First-principles data

1. TaNb<sub>2</sub>W<sub>8</sub> (C2/m), (100) surface plane, 7.8 Å film: HSE06 hybrid DFT work function 3.9 eV